[r2SCAN+rVV10] Si(100)-2×1 saturated with one OH and one H per dimer (OH groups aligned on one side of the row), band of the symmetric C-H stretch of CH3 bonded to N (3 modes per cell) at the reacting site after the step O-H* + Hf(NEtMe)4 → O-Hf(NEtMe)3* + HNEtMe, in-plane cell area of 1.2 nm² (remark: the product may have lower forms): harmonic wavenumber of the band's lowest mode = 2932 cm-1, harmonic wavenumber of the band's highest mode = 2951 cm-1, harmonic wavenumber (as seen by a field normal to the surface) = 2944 cm-1, harmonic wavenumber (as seen by a field parallel to the surface) = 2939 cm-1
[r2SCAN+rVV10] a-SiO₂ surface at a coverage of 4.1 OH/nm², band of the Si-H stretch of SiH3 bonded to O (the higher in wavenumber of 2 such; 2 modes per cell) at the reacting site after the step O-H* + SiH3(NiPr2) → O-SiH3* + HNiPr2, in-plane cell area of 1.5 nm² (remark: such values missed their lab check in r2SCAN+rVV10; one small patch, and a learned potential made the glass; the product may have lower forms): harmonic wavenumber of the band's lowest mode = 2239 cm-1, harmonic wavenumber of the band's highest mode = 2273 cm-1, harmonic wavenumber (as seen by a field normal to the surface) = 2271 cm-1, harmonic wavenumber (as seen by a field parallel to the surface) = 2240 cm-1